Calculated properties

r2SCAN meta-GGA predicts that Tc_Si in quartz (silica) (P3221) (in its lowest form at each charge) (remark: the supercell may bias an open shell's anisotropy; not checked against measurements) has a lowest principal value of the elastic dipole (positive if it expands the crystal) (charge -1, Fermi level at the valence band top) of 2.7 eV, a middle principal value of the elastic dipole (positive if it expands the crystal) (charge -1, Fermi level at the valence band top) of 6.3 eV and a highest principal value of the elastic dipole (positive if it expands the crystal) (charge -1, Fermi level at the valence band top) of 12.9 eV. r2SCAN+rVV10//rev-vdW-DF2 predicts that AlH3 adsorbed on Al/Co-terminated CoAl(110) (remark: the same calculation in rev-vdW-DF2 missed its lab check on binding energies; the slab's lower magnetic state isn't used) has a harmonic free energy of adsorption at 10 Pa (200 °C) of -3.00 eV, a harmonic free energy of adsorption at 10 Pa (300 °C) of -2.77 eV and a harmonic free energy of adsorption at 10 Pa (400 °C) of -2.54 eV. optB88-vdW//r2SCAN+rVV10 predicts that tricarbonyl(trimethylenemethane)ruthenium adsorbed on β-phase Si3N4(0001) covered by 6.0 OH and 6.0 NH per nm² (1.50 nm² cell) (remark: not checked against measurements; the slab has a lower form) has a molecular adsorption energy (negative if bound) of -0.70 eV. HSE06 hybrid DFT predicts that K_Al in 2H-aluminum nitride has a zero phonon line (electron capture at charge -1) of 3.49 eV, a relaxation energy (electron capture at charge -1) of 0.88 eV, a mean phonon energy (electron capture at charge -1) of 75 meV, a lower bound on the Huang Rhys factor (electron capture at charge -1) of 11.8, a classical barrier to nonradiative capture (electron capture at charge -1) of 1.92 eV and an emission peak if radiative (electron capture at charge -1) of 2.61 eV. LAK on r2SCAN geometries predicts that an O atom (bonded to 2 In and 1 Zn; to 3 In and 1 Zn without the defect; 2.95 Å from the defect) at an O vacancy (charge +2; the missing O was bonded to 1 In and 2 Zn; nearest metals Zn at 2.2 Å, Zn at 2.3 Å, In at 2.4 Å, Zn at 3.1 Å and In at 3.1 Å) in amorphous indium gallium zinc oxide with an atomic ratio of In:Ga:Zn = 2:1:3 (remark: such values missed their lab check; a learned potential made the glass) has a quadrupole coupling C_Q of ¹⁷O of 5.18 MHz. r2SCAN+rVV10 gives an N dangling bond (backed by three Ga) near the interface of Si3N4 on the polar faces of Al0.25Ga0.75N (0.9 Å into the Al0.25Ga0.75N from interface 2, the N face, (000-1), of Al0.25Ga0.75N against Si3N4, total charge 0, reaction: N-H + H′2 → N-H′ + HH′) (remark: one path at one site in one model; an end point may not be fully relaxed; more than one step, with one saddle converged; the path dips below its end; not checked against measurements) a reverse barrier of 0.86 eV. B2GP-PLYP-D3(BJ)//ωB97X-D3(BJ) gives the gas-phase dissociative electron attachment e⁻ + Ge(SiMe3)Cl3 → Ge(SiMe3)Cl2⁻ + Cl (remark: not checked against measurements) a thermochemical threshold energy at 0 K of 1.33 eV. transition-state theory on r2SCAN+rVV10 gives the reaction Hf-O + HF → Hf-F + H-O of one molecule with one Hf-O bond in Hf2Si2O5N2 (amorphous) (at one 1.89 Å bond picked as typical, with the attacked Hf bonded to 3 O and 2 N, and the leaving O to 1 Si and 1 Hf at an angle of 157° to the bond) (remark: not checked against measurements; a learned potential made the glass; the search is unsure in glasses with a metal; the attacked bond doesn't fully break; no tunnelling or back reaction) a log10 of the rate constant in s⁻¹ (once the molecule is beside the bond, 400 °C) of 5.3, a log10 of the rate per bond in s⁻¹ (in equilibrium with the gas at 1 bar, 400 °C) of 2.3, a log10 of the rate constant in s⁻¹ (once the molecule is beside the bond, 900 °C) of 8.4 and a log10 of the rate per bond in s⁻¹ (in equilibrium with the gas at 1 bar, 900 °C) of 3.6. PW6B95-D3(BJ)//ωB97X-D3(BJ) predicts that the pre-reaction complex of the gas-phase ligand exchange TiF4 + AlH(CH3)2 → TiHF3 + Al(CH3)2F (singlet) (remark: not checked against measurements) has an enthalpy at 298 K relative to the separated reactants of -59.9 kJ/mol. r2SCAN+rVV10 gives polar orthorhombic (Pca21) HfO2 with Y on 12.5% of the cation sites and compensating vacancies on 3.12% of the O sites, with the dopants filling adjacent cation planes in turn, normal to the polar phase's a axis (stress-free, Hf28Y4O62 cell, single domain, axis 1 the long one and 3 along the polarization as counted from fluorite) (remark: not checked against measurements) a piezoelectric constant e33 of -1.20 C/m², a piezoelectric constant e31 of -0.62 C/m², a piezoelectric constant e32 of -1.28 C/m², a piezoelectric constant e15 of -0.03 C/m² and a piezoelectric constant e24 of 0.76 C/m². RPBE on rescaled r2SCAN geometries gives a freestanding [010]-oriented nanowire, 0.47 nm in diameter, of RhSi (rhodium silicide) (Pnma) (4 atoms per repeat, as Rh2Si2) (remark: not checked against measurements) an excess energy over the bulk crystal (0 K) of 1.225 eV/atom and an excess energy per nominal surface area (0 K) of 1.67 J/m². HSE06 hybrid DFT predicts that Pd on Si's site in diamond cubic Si (Fd-3m) (charge +1, spin 1/2, about C3v symmetry, nucleus: Si with 4 Si at 2.35 to 2.36 Å, 3.76 Å from the atom with the most spin, mean of 3 alike) has a net spin on the atom (in its Voronoi cell) of 0.032 electrons, a net s spin on the atom (in its PAW sphere) of 0.002 electrons, a net p spin on the atom (in its PAW sphere) of 0.013 electrons and a net d spin on the atom (in its PAW sphere) of 0.001 electrons.